Computed values

## IGZO [R3m], substitutional Si on the O site, Si_O in an ordered model, O site with 1 Zn / 3 In nearest neighbours, defect charge +4, Si displaced from the lattice site, interstitial-plus-vacancy-like
DFT-PBEsol results
remark: its small supercell probably lowers the symmetry
distance r(Si–O) to the nearest O (counting atoms neighbouring Si or its initial position): 1.64 angstrom
Si–O distance for the 2nd to 3rd nearest O atoms among the neighbors of Si and of its initial site: 1.65 angstrom
silicon–oxygen separation for the 4th closest O in the combined coordination environment of Si and its unrelaxed site: 1.70 angstrom
distance r(Si–In) to the nearest In (counting atoms neighbouring Si or its initial position): 2.73 angstrom
silicon–indium separation (2nd closest In atom neighbouring Si or its initial position): 3.57 angstrom
interatomic distance from Si to its 3rd nearest In among the neighbours of Si and of its original site: 3.60 angstrom